First-principles data

m-HfO₂(-111) surface with mixed hydroxylation, 2.3 bridging and 2.3 terminal OH per nm², reaction O-Hf(OMe)3* + H2O → O-Hf(OH)(OMe)2* + MeOH (co-reactant's ligand exchange; following O-H* + Hf(OMe)4 → O-Hf(OMe)3* + MeOH; the grafted Hf is bonded to two O of the surface), 1.31 nm² cell | transition-state theory on r2SCAN+rVV10 (remark: this method missed its lab check on barriers; the barrier may be largely the molecule's release from another site; the products lie above the transition state) | log10 of the rate of crossing the barrier in s⁻¹ (from the gas at 1 Torr, per free site, 300 °C) 4.4 | log10 of the rate of crossing the barrier in s⁻¹ (from the gas at 1 Torr, per free site, 400 °C) 4.1 | log10 of the rate constant of crossing the barrier in s⁻¹ (from the adsorbed state, 100 °C) -0.1 | log10 of the rate constant of crossing the barrier in s⁻¹ (from the adsorbed state, 200 °C) 2.7 | log10 of the rate constant of crossing the barrier in s⁻¹ (from the adsorbed state, 300 °C) 4.5 | log10 of the rate constant of crossing the barrier in s⁻¹ (from the adsorbed state, 400 °C) 5.8